First-principles data

- an isolated pair of neutral C and Sr atoms, lowest electronic state found, head-on collision, by centre-of-mass energy: scalar-relativistic ωB97M-V (remark: not checked against measurements) distance of closest approach r0 at E = 1000 eV 0.3931 angstrom, distance of closest approach r0 at E = 3000 eV 0.2454 angstrom
- an isolated pair of neutral S and I atoms, lowest electronic state found, head-on collision, by centre-of-mass energy: scalar-relativistic ωB97M-V (remark: not checked against measurements) distance of closest approach r0 at E = 1000 eV 0.583 angstrom, distance of closest approach r0 at E = 3000 eV 0.3913 angstrom
- isolated S⁰–Te⁰ atom pair, lowest electronic state found, head-on collision, by centre-of-mass energy: scalar-relativistic PBE0 (remark: not checked against measurements) distance of closest approach r0 at E = 1 eV 1.769 angstrom, distance of closest approach r0 at E = 3 eV 1.709 angstrom, distance of closest approach r0 at E = 10 eV 1.575 angstrom, distance of closest approach r0 at E = 30 eV 1.377 angstrom, distance of closest approach r0 at E = 100 eV 1.091 angstrom, distance of closest approach r0 at E = 300 eV 0.823 angstrom
- isolated Rh⁰–Cs⁰ atom pair, lowest electronic state found, head-on collision, by centre-of-mass energy: scalar-relativistic Hartree-Fock (remark: not checked against measurements) distance of closest approach r0 at E = 3 eV 2.112 angstrom, distance of closest approach r0 at E = 10 eV 1.765 angstrom, distance of closest approach r0 at E = 30 eV 1.507 angstrom, distance of closest approach r0 at E = 100 eV 1.231 angstrom, distance of closest approach r0 at E = 300 eV 0.988 angstrom, distance of closest approach r0 at E = 1000 eV 0.724 angstrom
- isolated Li⁰–Pt⁰ atom pair, lowest electronic state found, head-on collision, by centre-of-mass energy: scalar-relativistic CCSD(T) (remark: not checked against measurements; lacks spin-orbit coupling, which matters here) distance of closest approach r0 at E = 1 eV 1.504 angstrom, distance of closest approach r0 at E = 3 eV 1.388 angstrom, distance of closest approach r0 at E = 10 eV 1.188 angstrom, distance of closest approach r0 at E = 30 eV 0.977 angstrom, distance of closest approach r0 at E = 100 eV 0.740 angstrom
- isolated Na⁰–W⁰ atom pair, lowest electronic state found, head-on collision, by centre-of-mass energy: scalar-relativistic r²SCAN (remark: not checked against measurements) distance of closest approach r0 at E = 300 eV 0.740 angstrom, distance of closest approach r0 at E = 1000 eV 0.527 angstrom, distance of closest approach r0 at E = 3000 eV 0.3621 angstrom
- isolated C⁰–Ni⁰ atom pair, lowest electronic state found, head-on collision, by centre-of-mass energy: scalar-relativistic LDA (remark: not checked against measurements) distance of closest approach r0 at E = 1 eV 1.155 angstrom, distance of closest approach r0 at E = 3 eV 1.117 angstrom, distance of closest approach r0 at E = 10 eV 1.020 angstrom, distance of closest approach r0 at E = 30 eV 0.874 angstrom, distance of closest approach r0 at E = 100 eV 0.686 angstrom, distance of closest approach r0 at E = 300 eV 0.522 angstrom
- isolated B⁰–Sn⁰ atom pair, lowest electronic state found, head-on collision, by centre-of-mass energy: scalar-relativistic PBE0 (remark: not checked against measurements) distance of closest approach r0 at E = 1 eV 1.627 angstrom, distance of closest approach r0 at E = 3 eV 1.533 angstrom, distance of closest approach r0 at E = 10 eV 1.345 angstrom, distance of closest approach r0 at E = 30 eV 1.105 angstrom, distance of closest approach r0 at E = 100 eV 0.828 angstrom, distance of closest approach r0 at E = 300 eV 0.612 angstrom
- isolated O⁰–Co⁰ atom pair, lowest electronic state found, head-on collision, by centre-of-mass energy: scalar-relativistic ωB97M-V (remark: not checked against measurements) distance of closest approach r0 at E = 1000 eV 0.3795 angstrom, distance of closest approach r0 at E = 3000 eV 0.2363 angstrom
- isolated Cu⁰–Rb⁰ atom pair, lowest electronic state found, head-on collision, by centre-of-mass energy: scalar-relativistic LDA (remark: not checked against measurements) distance of closest approach r0 at E = 1000 eV 0.593 angstrom, distance of closest approach r0 at E = 3000 eV 0.4125 angstrom
- isolated In⁰–I⁰ atom pair, lowest electronic state found, head-on collision, by centre-of-mass energy: scalar-relativistic LDA (remark: not checked against measurements) distance of closest approach r0 at E = 1 eV 2.003 angstrom, distance of closest approach r0 at E = 3 eV 1.927 angstrom, distance of closest approach r0 at E = 10 eV 1.760 angstrom, distance of closest approach r0 at E = 30 eV 1.531 angstrom, distance of closest approach r0 at E = 100 eV 1.245 angstrom, distance of closest approach r0 at E = 300 eV 0.996 angstrom
- isolated V⁰–Fe⁰ atom pair, lowest electronic state found, head-on collision, by centre-of-mass energy: scalar-relativistic LDA (remark: not checked against measurements) distance of closest approach r0 at E = 1000 eV 0.507 angstrom, distance of closest approach r0 at E = 3000 eV 0.3447 angstrom